Computed values

## TiCu2 in P6/mmm, (10-10) surface, 10.9 Å film
r2SCAN+D3(BJ)-ATM results
work function φ: 4.81 eV

## Sc8Ir2CuAu3In2 in Pm, monoclinic
r2SCAN meta-GGA results
mean interatomic distance between copper and its 14 nearest neighbouring atoms: 3.097 Å
mean interatomic distance between gold and its 14 nearest neighbouring atoms: 3.136 Å

## Ta4CN(010) slab in C2/m, monoclinic, film 6.2 angstroms in thickness
r2SCAN meta-GGA results
γ_surf: 3.40 J/m2

## WB, (100) film, about 10 Å thick, with Mo for the outermost W
DFT (PBEsol) results
theoretical E_gap: 0.00 eV